DFT results

We ran DFT (LDA) on ZrTiS6 (space group Pm) ([010]–[001] shear strain: +3.6%) and found that its theoretical band gap is 0.50 eV.
When Hf2TiN2 (space group C2/m) is calculated with hybrid DFT (HSE06), the theoretical band gap is 0.00 eV.